| crystal | case | theory | remark | result |
|---|---|---|---|---|
| Ga-Zn-O in the amorphous phase (Ga:Zn at. ratio 1:5) | O atom (bonded to 2 Ga and 2 Zn; 3.21 Å from the defect) at interstitial H (charge -1; as H on metal; nearest metals Zn at 1.6 Å, Zn at 1.7 Å, Zn at 2.5 Å, Zn at 3.0 Å and Ga at 3.0 Å) | LAK on r2SCAN geometries | such values missed their lab check; a learned potential made the glass; usually not the lowest form at this charge; includes a lasting rearrangement of the glass | nuclear quadrupole coupling constant C_Q of ¹⁷O 2.95 MHz |
| amorphous Ga-Zn oxide (Ga:Zn = 5:1) | O atom (bonded to 2 Ga and 2 Zn; 2.93 Å from the defect) at an O vacancy holding two H (charge +2; as one H on metal and a hydroxyl; the missing O was bonded to 3 Ga; nearest metals Ga at 1.8 Å, Ga at 1.8 Å, Ga at 2.5 Å, Ga at 3.3 Å and Ga at 3.4 Å) | LAK on r2SCAN geometries | such values missed their lab check; a learned potential made the glass | nuclear quadrupole coupling constant C_Q of ¹⁷O 3.67 MHz |
| In-Zn-O in the amorphous phase (In:Zn at. ratio 1:2) | O atom (bonded to 4 Zn; 3.27 Å from the defect) at interstitial H (charge -1; as a hydroxyl; nearest metals Zn at 2.4 Å, Zn at 2.5 Å, Zn at 2.5 Å, Zn at 2.5 Å and In at 3.1 Å) | r2SCAN | such values missed their lab check; a learned potential made the glass; it may ionize in a larger cell; metals trap two of the electrons, and in HSE06 such forms are almost never as stable as charge +1; includes a lasting rearrangement of the glass | nuclear quadrupole coupling constant C_Q of ¹⁷O -2.11 MHz; electric-field-gradient (EFG) asymmetry η 0.41 |
| amorphous indium gallium zinc oxide with an atomic ratio of In:Ga:Zn = 3:2:1 | O atom (bonded to 3 In; 3.87 Å from the defect) at interstitial H (charge -1; as H on metal; nearest metals Zn at 1.7 Å, Zn at 1.8 Å, Ga at 3.1 Å, Zn at 3.1 Å and Ga at 3.2 Å) | HSE06 on r2SCAN geometries | such values missed their lab check; a learned potential made the glass; usually not the lowest form at this charge | nuclear quadrupole coupling constant C_Q of ¹⁷O 6.05 MHz |
| Ga-Zn-O in the amorphous phase (Ga:Zn at. ratio 1:2) | O atom (bonded to 1 Ga and 3 Zn at 1.91 to 2.02 Å), defect-free, quenched sample 4 | r2SCAN with semicore states | such values missed their lab check; a learned potential made the glass; the sign means little, as η is near 1 | nuclear quadrupole coupling constant C_Q of ¹⁷O -1.54 MHz |
| amorphous In-Ga oxide (In:Ga = 3:1) | O atom (bonded to 3 In; to 3 In and 1 Ga without the defect; 2.39 Å from the defect) at interstitial H (charge +1; as a hydroxyl; nearest metals Ga at 2.5 Å, In at 2.5 Å, In at 2.6 Å, In at 2.6 Å and In at 3.1 Å) | LAK on r2SCAN geometries | such values missed their lab check; a learned potential made the glass | nuclear quadrupole coupling constant C_Q of ¹⁷O 3.54 MHz |
| amorphous indium gallium zinc oxide with an atomic ratio of In:Ga:Zn = 2:1:3 | O atom (bonded to 1 In and 3 Zn; 2.91 Å from the defect) at an O vacancy (charge +2; the missing O was bonded to 3 In and 1 Zn; nearest metals In at 2.2 Å, Zn at 2.4 Å, In at 2.4 Å, In at 2.5 Å and Zn at 2.8 Å) | r2SCAN | such values missed their lab check; a learned potential made the glass; the sign means little, as η is near 1 | nuclear quadrupole coupling constant C_Q of ¹⁷O 2.60 MHz; electric-field-gradient (EFG) asymmetry η 0.96 |
| amorphous In-Ga-Zn oxide (In:Ga:Zn = 5:1:6) | O atom (bonded to 2 In and 2 Zn; 2.91 Å from the defect) at interstitial H (charge +1; as a hydroxyl; nearest metals Ga at 2.4 Å, In at 2.6 Å, Zn at 2.9 Å, In at 3.1 Å and In at 3.2 Å) | HSE06 on r2SCAN geometries | such values missed their lab check; a learned potential made the glass | nuclear quadrupole coupling constant C_Q of ¹⁷O 4.08 MHz |
| amorphous In-Ga oxide (In:Ga = 2:1) | O atom (neighbours In at 2.09 Å (which has 5 O), In at 2.12 Å (5 O), Ga at 2.16 Å (5 O), In at 2.21 Å (5 O); 2.86 Å from the defect) at interstitial H (charge -1; as H on metal; nearest metals In at 2.0 Å, In at 2.0 Å, Ga at 3.0 Å, Ga at 3.2 Å and In at 3.5 Å) | LAK on r2SCAN geometries | such values missed their lab check; a learned potential made the glass; usually not the lowest form at this charge; includes a lasting rearrangement of the glass | nuclear quadrupole coupling constant C_Q of ¹⁷O 1.81 MHz; electric-field-gradient (EFG) asymmetry η 0.22 |
| In-Zn-O in the amorphous phase (In:Zn at. ratio 5:1) | O atom (bonded to 4 In; 3.90 Å from the defect) at interstitial H (charge +1; as a hydroxyl; nearest metals In at 2.7 Å, Zn at 2.7 Å, In at 2.8 Å, In at 2.9 Å and In at 3.2 Å) | LAK on r2SCAN geometries | such values missed their lab check; a learned potential made the glass; includes a lasting rearrangement of the glass | nuclear quadrupole coupling constant C_Q of ¹⁷O -1.95 MHz |
| In-Zn-O in the amorphous phase (In:Zn at. ratio 1:5) | O atom (bonded to 4 Zn; 2.86 Å from the defect) at an O vacancy (charge 0; the missing O was bonded to 2 In and 2 Zn; nearest metals Zn at 1.7 Å, In at 1.9 Å, In at 2.3 Å, Zn at 2.3 Å and Zn at 2.9 Å) | LAK on r2SCAN geometries | such values missed their lab check; a learned potential made the glass; it may ionize in a larger cell; the sign means little, as η is near 1 | nuclear quadrupole coupling constant C_Q of ¹⁷O 1.98 MHz |
| amorphous indium gallium zinc oxide with an atomic ratio of In:Ga:Zn = 10:1:1 | O atom (bonded to 3 In; 3.38 Å from the defect) at interstitial H (charge -1; as H on metal; nearest metals Ga at 1.6 Å, In at 2.9 Å, In at 3.1 Å, Zn at 3.2 Å and In at 3.3 Å) | HSE06 on r2SCAN geometries | such values missed their lab check; a learned potential made the glass; the structure isn't a minimum in HSE06; usually not the lowest form at this charge | nuclear quadrupole coupling constant C_Q of ¹⁷O 3.26 MHz |
| In-Ga-O in the amorphous phase (In:Ga at. ratio 1:1) | O atom (bonded to 1 In and 2 Ga at 1.88 to 2.16 Å), defect-free, quenched sample 5 | r2SCAN with semicore states | such values missed their lab check; a learned potential made the glass | nuclear quadrupole coupling constant C_Q of ¹⁷O 5.31 MHz |
| amorphous indium gallium zinc oxide with an atomic ratio of In:Ga:Zn = 3:1:1 | O atom (bonded to 2 In and 1 Ga; 2.41 Å from the defect) at an O vacancy holding one H (charge +1; as H on metal; the missing O was bonded to 3 In and 1 Zn; nearest metals In at 2.1 Å, In at 2.2 Å, Zn at 2.2 Å, In at 2.4 Å and Ga at 2.9 Å) | LAK on r2SCAN geometries | such values missed their lab check; a learned potential made the glass | nuclear quadrupole coupling constant C_Q of ¹⁷O 5.97 MHz |
| amorphous indium gallium zinc oxide with an atomic ratio of In:Ga:Zn = 2:3:1 | O atom (bonded to 2 In and 1 Ga; 2.72 Å from the defect) at an O vacancy (charge 0; the missing O was bonded to 2 In, 1 Ga and 1 Zn; nearest metals Zn at 1.4 Å, In at 1.8 Å, In at 2.3 Å, Ga at 2.7 Å and Ga at 3.8 Å) | LAK on r2SCAN geometries | such values missed their lab check; a learned potential made the glass | nuclear quadrupole coupling constant C_Q of ¹⁷O 3.78 MHz |
| Ga-Zn-O in the amorphous phase (Ga:Zn at. ratio 2:1) | O atom (bonded to 3 Ga at 1.84 to 1.90 Å), defect-free, quenched sample 8 | LAK on r2SCAN geometries | such values missed their lab check; a learned potential made the glass | nuclear quadrupole coupling constant C_Q of ¹⁷O 4.07 MHz |
| amorphous In-Ga-Zn oxide (In:Ga:Zn = 1:2:1) | O atom (bonded to 2 Ga and 1 Zn; 3.33 Å from the defect) at interstitial H (charge -1; as H on metal; nearest metals In at 1.7 Å, Ga at 1.8 Å, Ga at 2.5 Å, Zn at 3.1 Å and Ga at 3.4 Å) | r2SCAN | such values missed their lab check; a learned potential made the glass; usually not the lowest form at this charge; includes a lasting rearrangement of the glass | nuclear quadrupole coupling constant C_Q of ¹⁷O 5.75 MHz; electric-field-gradient (EFG) asymmetry η 0.31 |
| amorphous indium gallium zinc oxide with an atomic ratio of In:Ga:Zn = 1:4:1 | O atom (bonded to 1 In and 2 Ga; 2.95 Å from the defect) at an O vacancy (charge 0; the missing O was bonded to 3 Ga; nearest metals Ga at 1.2 Å, Ga at 1.7 Å, Ga at 3.0 Å, Zn at 3.1 Å and Ga at 3.5 Å) | HSE06 on r2SCAN geometries | such values missed their lab check; a learned potential made the glass | nuclear quadrupole coupling constant C_Q of ¹⁷O 2.84 MHz |
| Ga-Zn-O in the amorphous phase (Ga:Zn at. ratio 1:1) | O atom (bonded to 1 Ga and 3 Zn; 3.50 Å from the defect) at interstitial H (charge +1; as a hydroxyl; nearest metals Ga at 2.4 Å, Zn at 2.6 Å, Ga at 2.7 Å, Zn at 2.9 Å and Ga at 3.1 Å) | r2SCAN | such values missed their lab check; a learned potential made the glass; the sign means little, as η is near 1 | nuclear quadrupole coupling constant C_Q of ¹⁷O 2.81 MHz; electric-field-gradient (EFG) asymmetry η 0.97 |
| amorphous In-Ga-Zn oxide (In:Ga:Zn = 1:3:6) | O atom (bonded to 1 In and 3 Zn; 2.76 Å from the defect) at interstitial H (charge -1; as a hydroxyl; nearest metals Ga at 2.5 Å, Zn at 2.5 Å, In at 3.0 Å, In at 3.0 Å and Ga at 3.0 Å) | HSE06 on r2SCAN geometries | such values missed their lab check; a learned potential made the glass; it may ionize in a larger cell; metals trap two of the electrons, and in HSE06 such forms are almost never as stable as charge +1 | nuclear quadrupole coupling constant C_Q of ¹⁷O -2.31 MHz |
| In-Ga-O in the amorphous phase (In:Ga at. ratio 1:2) | O atom (bonded to 3 In at 2.08 to 2.15 Å), defect-free, quenched sample 3 | r2SCAN with semicore states | such values missed their lab check; a learned potential made the glass | nuclear quadrupole coupling constant C_Q of ¹⁷O 5.01 MHz |
| amorphous In2O3 | O atom (bonded to 4 In; 3.16 Å from the defect) at interstitial H (charge -1; as H on metal; nearest metals In at 1.9 Å, In at 2.7 Å, In at 2.9 Å, In at 3.1 Å and In at 3.2 Å) | HSE06 on r2SCAN geometries | such values missed their lab check; a learned potential made the glass; usually not the lowest form at this charge | nuclear quadrupole coupling constant C_Q of ¹⁷O 2.22 MHz |
| amorphous indium gallium zinc oxide with an atomic ratio of In:Ga:Zn = 1:3:2 | O atom (bonded to 3 Ga at 1.86 to 1.94 Å), defect-free, quenched sample 6 | LAK on r2SCAN geometries | such values missed their lab check; a learned potential made the glass | nuclear quadrupole coupling constant C_Q of ¹⁷O 4.20 MHz |
| In-Zn-O in the amorphous phase (In:Zn at. ratio 2:1) | O atom (bonded to 3 In and 1 Zn; 2.97 Å from the defect) at an O vacancy (charge 0; the missing O was bonded to 3 In and 1 Zn; nearest metals In at 2.0 Å, In at 2.1 Å, In at 2.5 Å, Zn at 2.8 Å and In at 3.0 Å) | HSE06 on r2SCAN geometries | such values missed their lab check; a learned potential made the glass; it may ionize in a larger cell; the sign means little, as η is near 1 | nuclear quadrupole coupling constant C_Q of ¹⁷O 2.92 MHz |